DFT results

With PBEsol, we obtain for triclinic ordered Hf0.5Ti0.5WO4 (P1) a Ti–neighbour distance averaged over the 7 closest atoms of 2.068 angstrom.
Calculations on monoclinic Hf2 O8 Si1 Ti1 (Pm) with PBEsol yield a Ti–neighbour distance averaged over the 7 closest atoms of 2.174 angstrom and a Si–neighbour distance averaged over the 7 closest atoms of 2.092 angstrom.
With PBE, we obtain for triclinic ordered Hf0.25Ti0.25Zr0.5O2 (P1) a Ti–neighbour distance averaged over the 7 closest atoms of 2.141 angstrom.
Calculations on triclinic ordered Hf0.5Zr0.25Ti0.25O2 (P1) with PBE yield a Ti–neighbour distance averaged over the 7 closest atoms of 2.134 angstrom.